Calculated properties

aq. reaction producing H₂O + Ge(OSiH₃)₄ from H₂O₂ + Ge(SiH₃)(OSiH₃)₃, un-ionized molecules at 1 M in pure water, without explicit solvation by r2SCAN-D4/SMD//B3LYP-D4 (remark: checked against only a few measurements) => reaction free energy at 25 °C -426.0 kJ mol⁻¹